Calculated properties

Q: What does DFT (LDA) give for Li1 P1 Si1 Zr1 (No. 129)?
A: The enthalpy of formation is -0.96 eV/atom.